DD-RSH-CAM predicts that a N dopant on an O site in monoclinic hafnia in P21/c (at the 4e position, surrounded by 3 hafnium and 1 oxygen atoms averaging 2.19 Å away) (remark: a further charge may be stable; the carriers may be the host's own; a charge may not be stable; this method missed its lab check) has a highest stable charge q of 5 e.
HSE06 hybrid DFT predicts that a Na interstitial defect in rhombohedral Pb2ZrTiO6 (PZT 50/50) in R3m (remark: a lower state may be missing; a further charge may be stable; this method missed its lab check) has a highest stable charge q of 1 e and a lowest value of q among the stable charge states of 0.00 e.
r²SCAN+rVV10 with HSE06 band edges gives a Mg interstitial defect in γ-indium monoselenide (remark: a lower state may be missing; a further charge may be stable) a highest stable charge q of 2 e and a lowest value of q among the stable charge states of 0.00 e.
DD-RSH-CAM gives a Ga dopant on a Sn site in tetragonal rutile stannic oxide (remark: the carriers may be the host's own; a charge may not be stable; this method missed its lab check) a highest stable charge q of 1 e.
HSE06 hybrid DFT predicts that a Cr interstitial defect in cuprite (copper(I) oxide) (remark: a lower state may be missing; the guest may have taken a host atom's site; a further charge may be stable; this method missed its lab check) has a highest stable charge q of 2 e.
r²SCAN with HSE06 band edges gives Na on Y's site in YAG (Y3Al5O12) in Ia-3d (remark: a further charge may be stable) a highest stable charge q of 0.00 e and a lowest value of q among the stable charge states of -2 e.
DD-RSH-CAM predicts that As on O's site in bixbyite In2O3 in Ia-3 (remark: a further charge may be stable; this method missed its lab check) has a highest stable charge q of 5 e and a lowest value of q among the stable charge states of 0.00 e.
DD-RSH-CAM gives a Co interstitial defect in ZnTe (zinc telluride) (remark: a lower state may be missing; this method missed its lab check) a highest stable charge q of 2 e and a lowest value of q among the stable charge states of -1 e.